Computed values

ordered In₁.₅Al₀.₅Se₃ in R3, -0.75% biaxial strain in the (0001) plane by GGA-PBEsol => volume 23.9 Å³/atom
NaAuBaSe₂ in P2/c by MACE-MPA-0 (machine-learned potential) => volume 30.9 Å³/atom